We ran HSE06 on the (01-15) surface of SnGe7Te8 in R3m (ending in 4 Ge over 4 Te, from the bulk band edges) and found that its ionization potential (IP) is 4.38 eV.

We ran r²SCAN on a (0 1 0)-oriented thortveitite-type Ge2O7Sc2 surface in C2/m (Sc termination above 2 O, from the bulk band edges) and found that its ionization potential (IP) is 7.36 eV.

We ran r²SCAN on a (1 1 0)-oriented wolframite-type MgMoO4 surface in P2/c (2 O termination above MgMo, from the bulk band edges) and found that its ionization potential (IP) is 8.28 eV.

We ran HSE06 on a (1 1 1)-oriented half-Heusler NiSnTi surface (Sn termination above Ni, from the bulk band edges) and found that its ionization potential (IP) is 4.34 eV.